Calculated properties

gaseous BiPh3, name: triphenylbismuth; G0W0@ωB97X-D3(BJ)//ωB97X-D3(BJ) (remark: not checked against measurements); binding energy of occupied level 14 (counted from the highest, with levels of like energy grouped) 16.9 eV; binding energy of occupied level 15 (counted from the highest, with levels of like energy grouped) 18.0 eV; binding energy of occupied level 16 (counted from the highest, with levels of like energy grouped) 19.2 eV; binding energy of occupied level 17 (counted from the highest, with levels of like energy grouped) 19.4 eV; binding energy of occupied level 18 (counted from the highest, with levels of like energy grouped) 19.6 eV; binding energy of occupied level 19 (counted from the highest, with levels of like energy grouped) 23.2 eV
gaseous InMe2(SiMe3), name: dimethyl(trimethylsilyl)indium; G0W0@ωB97X-D3(BJ)//ωB97X-D3(BJ) (remark: not checked against measurements); binding energy of occupied level 14 (counted from the highest, with levels of like energy grouped) 23.2 eV; binding energy of occupied level 15 (counted from the highest, with levels of like energy grouped) 23.6 eV; binding energy of occupied level 16 (counted from the highest, with levels of like energy grouped) 23.7 eV